First-principles data

Sn$_2$Au$_2$O$_3$ in Pmn2$_1$
functional: r2SCAN+rVV10
theoretical density: 10.73 g/cm^3
formation energy with respect to competing phases: 46 meV per atom
cohesion energy: 4.53 eV per atom
N(E$_F$): 0.11 per eV per atom

WTaTe$_5$ in P2$_1$/m, non-spin-polarized
functional: r2SCAN+rVV10
theoretical density: 8.69 g/cm^3
cohesion energy: 4.37 eV per atom
N(E$_F$): 0.243 per eV per atom

TiCu$_2$O$_4$ in P2/m
functional: r2SCAN
theoretical density: 5.31 g/cm^3
cohesion energy: 5.19 eV per atom

Ga7Ge2 in Pmna
functional: r2SCAN
theoretical density: 5.81 g/cm^3
formation energy with respect to competing phases: 44 meV per atom
cohesion energy: 3.03 eV per atom
N(E$_F$): 0.19 per eV per atom